First-principles data

compound & case & theory & remark & result \\
\hline
SiOCH, modeled as methylated amorphous SiO2 with 2.8 Si-CH3 and 1.4 OH per nm² & reaction O-H* + Si(NCO)4 → O-Si(NCO)3* + HNCO, lateral cell area 1.45 nm², under 10 Pa of gas & transition-state theory on optB88-vdW//r²SCAN+rVV10 & r2SCAN+rVV10 missed its lab check on sticking probabilities; one patch of a glass that a learned potential made; the slab may have a lower form & Arrhenius parameter Ea for the rate constant from the adsorbed state at 250 °C 1.34 eV; log10 of the first-order rate constant for reaction of the adsorbed species, in s⁻¹, at 250 °C -0.1; log10(k_rev/s⁻¹) at 250 °C -5.1; log10 of the reactive sticking probability at 250 °C -10.5 \\
amine-functionalized monoclinic HfO2(001) bearing 3.8 bridging NH2 and 3.8 bridging OH groups per square nanometer & reaction O-H* + MoF6 → O-MoF5* + HF, lateral cell area 1.06 nm², under 10 Pa of gas & transition-state theory on optB88-vdW//r²SCAN+rVV10 & r2SCAN+rVV10 missed its lab check on sticking probabilities; a lower path may exist; includes a surface proton's move; the slab has a lower form & Arrhenius parameter Ea for the rate constant from the adsorbed state at 250 °C 0.71 eV; log10 of the first-order rate constant for reaction of the adsorbed species, in s⁻¹, at 250 °C 6.4 \\
TiN(111), with a full layer of O in the places of the next N, and H on one O in three, carrying the product of O-H* + MoO2Br2 → O-MoO2Br* + HBr & reaction MoO2Br* + H2 → MoHOBr(OH)*, 0.93 nm² cell, gas at 10 Pa & transition-state theory on rev-vdW-DF2//r²SCAN+rVV10 & not checked against measurements; a higher saddle may lie on the way; other bonds change too; the reference surface relaxed to a lower form & Arrhenius parameter Ea for the rate constant from the adsorbed state at 250 °C 1.28 eV; log10 of the first-order rate constant for reaction of the adsorbed species, in s⁻¹, at 250 °C -2.9; log10(k_rev/s⁻¹) at 250 °C 3.9; lg(rf / s⁻¹) per site, reverse reaction excluded, T = 250 °C -9.9 \\
bare W(110) & reaction C11H26NSi* + H2O → C11H27NSi + OH* at a full inhibitor layer of (dimethylamino)dimethyl(octyl)silane (bound by SiMe2(nOct)(NMe2) → SiC11H26N* + CH3*; 1.3 per nm²), 1.48 nm² cell, gas at 10 Pa & transition-state theory on optB88-vdW//r²SCAN+rVV10 & r2SCAN+rVV10 missed its lab check on layers' densities and losses; crowded by its periodic images; the products lie above the transition state; with estimated vibrations & Arrhenius parameter Ea for the rate constant from the adsorbed state at 250 °C 0.36 eV; log10 of the first-order rate constant for reaction of the adsorbed species, in s⁻¹, at 250 °C 9.6; log10 of the reactive sticking probability at 250 °C -10.6 \\
bare Ru(0001) & reaction C6H9* + H2 → BuCCH + H* at a full inhibitor layer of 1-hexyne (bound by BuCCH → C6H9* + ½ H2; 6.3 per nm²), 1.57 nm² cell, gas at 10 Pa & transition-state theory on r²SCAN+rVV10 & this method missed its lab check on layers' densities and losses; a higher saddle may lie on the way; a lower path may exist & Arrhenius parameter Ea for the rate constant from the adsorbed state at 250 °C 1.28 eV; log10 of the forward prefactor in s⁻¹ at 250 °C, with the adsorbed state as the initial state 9.7; log10 of the first-order rate constant for reaction of the adsorbed species, in s⁻¹, at 250 °C -2.7; log10(k_rev/s⁻¹) at 250 °C -0.9; log10 of the reactive sticking probability at 250 °C -14.8 \\